Computed values

Task: estimate the optB86b-vdW result for Hf2ZrScNb4 in Cmm2 (2/2 SL) (remark: doubtful: it includes the strain energy of another functional's geometry).
Answer: formation energy from the elements 0.10 eV/atom

Q: What does GAM give for Ta2S in P4/nmm (remark: doubtful: it includes the strain energy of another functional's geometry)?
A: The formation energy from the elements is -0.31 eV/atom.

Task: estimate the SevenNet-0 (machine-learned potential) result for CaPb2Te3 in Immm.
Answer: formation energy from the elements -0.83 eV/atom

Task: estimate the PET-OMAD-S (machine-learned potential) result for ordered Al0.5In0.5B2 in Pmmm (1/1 SL).
Answer: formation energy from the elements 0.38 eV/atom

Q: What does HSE06+D3(BJ) give for LiTlBr4 in C2/m?
A: The formation energy from the elements is -1.14 eV/atom.

Q: What does SCAN give for Ti3Hf in P63/mmc (remark: doubtful: it includes the strain energy of another functional's geometry)?
A: The formation energy from the elements is 0.01 eV/atom.

Q: What does TM give for Ni6CuAu in P2/m (1/1 SL) (remark: doubtful: it includes the strain energy of another functional's geometry)?
A: The formation energy from the elements is 0.10 eV/atom.

Q: What does r²SCAN give for Zr4CuAs in P4/mcc?
A: The formation energy from the elements is -0.55 eV/atom.

Q: What does SevenNet-l3i5 (machine-learned potential) give for Nb2NiRu in P4/mmm (1/1 SL)?
A: The formation energy from the elements is -0.12 eV/atom.

Q: What does PET-OMat-S (machine-learned potential) give for UCo2Ni2Sn in Imm2 (1/1 SL)?
A: The formation energy from the elements is -0.19 eV/atom.

Task: estimate the PBEsol result for LaNi2Pb in Pmma.
Answer: formation energy from the elements -0.38 eV/atom

Q: What does r²SCAN give for ordered Ba0.5Sr0.5Pb2 in P2_1/m (2/2 SL)?
A: The formation energy from the elements is -0.59 eV/atom.

Task: estimate the PBEsol result for Zr3Ru2Ir in P4/mmm.
Answer: formation energy from the elements -0.68 eV/atom

Q: What does r²SCAN+SOC give for Ta6RhSb in P-4m2 (2/2 SL) (remark: doubtful: it includes the strain energy of another functional's geometry)?
A: The formation energy from the elements is -0.22 eV/atom.

Task: estimate the SevenNet-0 (machine-learned potential) result for CrIr3 in Pm-3m.
Answer: formation energy from the elements -0.26 eV/atom

Q: What does r²SCAN give for Ca2LaGeN in P4/mmm?
A: The formation energy from the elements is -1.07 eV/atom.

Task: estimate the LDA result for CdCoNiIn in F-43m (remark: not the ground state).
Answer: formation energy from the elements 0.05 eV/atom

Task: estimate the HSE06 result for In2Au4BiSb in Amm2 (2 + 2 superlattice) (remark: doubtful: it includes the strain energy of another functional's geometry).
Answer: formation energy from the elements -0.10 eV/atom

Task: estimate the r²SCAN result for LaSc3As2P2 in Cmm2 (2/2 SL).
Answer: formation energy from the elements -1.62 eV/atom

Task: estimate the HSE06 result for Rb2Pb2AsBi in P3m1.
Answer: formation energy from the elements -0.32 eV/atom

Q: What does PBEsol give for Ta4InGa in C2/m?
A: The formation energy from the elements is 0.00 eV/atom.

Task: estimate the PET-OMAD-S (machine-learned potential) result for Ag8InSbBi2 in P-4m2 (2/2 SL).
Answer: formation energy from the elements 0.05 eV/atom